DFT results

When AgCuZnF6 (space group C2/c, #15) is calculated with r²SCAN+U, the principal EFG component Vzz at the Zn site is 1.99 ×10²¹ V/m², the zinc electric field gradient (EFG) asymmetry parameter is 0.94, the Zn NQCC (absolute value) is 5.86 MHz and the highest pure quadrupole resonance frequency of zinc is 1.57 MHz.
We ran r²SCAN+rVV10 on Sr2CaLaS4 (space group P2/m) and found that its unscreened Drude plasma frequency ħω_p is 3.27 eV, its minimum principal-axis bare plasma energy ħω_p,min is 3.05 eV, its first (lowest) plasmon energy is 1.45 eV, its spectral width of the transmission window above the plasmon is 0.31 eV, its solar-weighted absorptance of an optically thick sample is 70 % and its T_lum (film thickness 10 nm) is 93 %.
When BaYCo4P4 (space group P4/mmm, #123) is calculated with r2SCAN, the orbital-resolved DOS at EF for Ba 5d (eV⁻¹ per Ba atom) is 0.36, the orbital-resolved DOS at EF for Y 4d (eV⁻¹ per Y atom) is 0.40, the orbital-resolved DOS at EF for Co 3d (eV⁻¹ per Co atom) is 0.59 and the orbital-resolved DOS at EF for P 3p (eV⁻¹ per P atom) is 0.23.
We ran r2SCAN on NiCuAl2 (space group Fm-3m) and found that its L* (CIELAB colour) is 81, its CIE 1976 a* coordinate is -1, its b* coordinate in CIELAB colour space is -6 and its C* is 6.
When CaLaPt2Zn2 (space group P-3m1, #164) is calculated with r2SCAN, the orbital-resolved DOS at EF for Ca 3d (eV⁻¹ per Ca atom) is 0.48, the orbital-resolved DOS at EF for La 5d (eV⁻¹ per La atom) is 1.10, the orbital-resolved DOS at EF for La 4f (eV⁻¹ per La atom) is 0.086, the orbital-resolved DOS at EF for Pt 5d (eV⁻¹ per Pt atom) is 0.19 and the orbital-resolved DOS at EF for Zn 3d (eV⁻¹ per Zn atom) is 0.009.
We ran r²SCAN+rVV10 on Sr3CaRh (space group C2221) and found that its free-carrier plasma frequency is 2.61 eV, its RMS Fermi velocity is 4.12 ×10⁵ m/s, its product of electrical resistivity ρ and carrier mean free path λ is 30.6 ×10⁻¹⁶ Ω m², its smallest principal plasma frequency is 2.54 eV, its ħω_p (max) is 2.65 eV and its ρλ along the most favorable axis is 29.7 ×10⁻¹⁶ Ω m².
We ran r²SCAN + SOC on InSnTe3 (space group P-31m, #162) and found that its spin-splitting energy ΔE (VB) is 0.00 meV, its VB spin-splitting coefficient α is 0.00 eV Å, its spin splitting ΔCB is 0.00 meV and its CB spin-splitting coefficient α is 0.00 eV Å.
When ScZr3Sn2C2 (space group P3m1, #156) is calculated with r2SCAN, the ρλ along the worst axis is 33.1 ×10⁻¹⁶ Ω m².
We ran r2SCAN on DyYN2 (space group P4/mmm, #123) and found that its electron DOS effective mass is 0.59 m_e, its conduction band effective density of states Nc at 300 K is 1.1e+19 per cm³, its CB1–CB2 separation is 0.00 eV, its effective mass of holes is 0.49 m_e, its hole density-of-states effective mass is 1.2 m_e and its effective density of states in the valence band at 300 K is 3.2e+19 per cm³.
We ran r²SCAN+rVV10 on Ba3PoSe2 (space group P-3m1, #164) and found that its average Bader volume of Ba is 29.2 Å^3, its average Bader volume of Po is 56.6 Å^3 and its average Bader volume of Se is 44.9 Å^3.
We ran r²SCAN+rVV10 on Fr4TeSe (space group P4/mmm) and found that its mean atomic volume is 55.8 Å³/atom.
We ran r2SCAN on Sr3Ta2O7 (space group I4/mmm, #139) and found that its ε2^inter(3 eV) is 0.31 and its ε2^inter(5 eV) is 1.1.
When Ti8PtCu3 (space group P4/mmm, #123) is calculated with r2SCAN, the bandwidth of hyperbolic dispersion is 0.00 eV and the average interband dielectric loss factor ε″ over the 800–2500 nm band is 45.
We ran r2SCAN on PdAuZn (space group I4mm) and found that its E_form is -0.36 eV per atom.
We ran r²SCAN+rVV10 on C12H8N2O6S (space group Pmn21, #31) and found that its nitrogen 2p occupation number per atom is 2.0, its band center ε_2p − E_VBM of occupied N states is -7.16 eV, its sulfur 3p occupation number per atom is 1.8 and its band center ε_3p − E_VBM of occupied S states is -6.59 eV.
When Cu8GaAl2 (space group C2/m, #12) is calculated with r2SCAN, the aluminum 3p occupation number per atom is 2.7 and the occupied Al 3p band centre relative to EF is -4.26 eV.
We ran r²SCAN shifted to the HSE06 gap on Li5NBr2 (space group Immm) and found that its photon energy hν at the 1 per micron onset of direct absorption is 3.62 eV, its calculated onset energy in excess of the band gap Eg is 0.29 eV, its photon energy hν at the 10 per micron onset of direct absorption is 4.15 eV, its direct-transition absorption coefficient α(589 nm) is 0.00 per μm and its η_max of an ideal 0.5 μm thick solar cell (direct transitions only) is 0.9 %.
We ran r2SCAN on Mn2As3 (space group C2/m, #12) and found that its bulk modulus is 63 GPa.
We ran r2SCAN on YAu (space group Cmcm, #63) and found that its DOS at EF is 0.71 per eV per atom.
We ran r2SCAN on Ta2CrMn (space group Fm-3m) and found that its real part of the dielectric constant at a wavelength of 633 nm is 12 and its ε2 at 633 nm is 28.
We ran r2SCAN on La2ScCrSe6 (space group P21/c, #14) and found that its hole effective mass perpendicular to the ab plane is 0.24 m_e, its a-axis hole mass mh,a is 1.0 m_e and its mh* along b is 1.3 m_e.
We ran r2SCAN on Ba5Zn6 (space group Cmmm, #65) and found that its E_form is -0.17 eV per atom.
When Ba4LaS5 (space group I4/m, #87) is calculated with r²SCAN+rVV10, the unscreened Drude plasma frequency ħω_p is 2.53 eV, the minimum principal-axis bare plasma energy ħω_p,min is 2.44 eV, the first (lowest) plasmon energy is 1.19 eV, the spectral width of the transmission window above the plasmon is 2.08 eV, the solar-weighted absorptance of an optically thick sample is 76 % and the T_lum (film thickness 10 nm) is 96 %.
We ran r2SCAN on Mg2Pd9Zn (space group P4/mmm, #123) and found that its mean atomic volume is 15.0 Å³/atom.